Simulation summary

When TiNb3S8 (No. 160) is calculated with r²SCAN+D3(BJ), the magnetic moment is 0.25 μB per atom.
When rutile molybdenum dioxide (+2.4% shear deformation between [110] and [001]) is calculated with vdW-DF (remark: doubtful: the run may have ended in a false, metastable or unconverged electronic or spin state), the magnetic moment is 0.00 μB per atom.